When an O atom (bonded to 1 In, 1 Ga and 1 Zn; 3.16 Å from the defect) at an O vacancy (charge +2; the missing O was bonded to 2 Ga and 2 Zn; nearest metals Ga at 2.1 Å, Zn at 2.2 Å, Zn at 2.3 Å, Ga at 2.3 Å and In at 3.4 Å) in amorphous InGaZnO4 generated with a cooling rate of 3 K/ps is calculated with r2SCAN meta-GGA (remark: not checked against measurements; a learned potential made the glass; without the cell's charged background, about 0.2 eV higher per unit of positive charge; with the core hole its sign may differ), the O 1s binding energy shift in the initial-state approximation, relative to the O mean in the pristine film is 0.07 eV and the initial-state chemical shift of the O 1s XPS binding energy from the same atom's defect-free value is 0.33 eV.